Calculated properties

[GGA-PBE] FeNi₂O₆Te (R3), -1% biaxial strain parallel to (0001) (remark: not the ground state; doubtful): magnetic moment per atom = 0.80 Bohr magnetons per atom
[PBEsol+U] CaCoSi2O6 (C2/c), spins ferromagnetic: magnetic moment per atom = 0.30 Bohr magnetons per atom